DFT results

GFN1-xTB (tight binding) predicts that BAl6P2As5 (space group Imm2) (+1% (001) biaxial strain) has a volume of 20 Å3/atom.
PBEsol+U predicts that LaPt3Ge (space group P4mm) has a N(E) within ~0.2 eV of EF of 0.562 states/eV per atom.